Compound	Symmetry	Functional	Mean atomic volume [Å³/atom]
Nb2GeAs	P63/mmc	PBEsol	17.7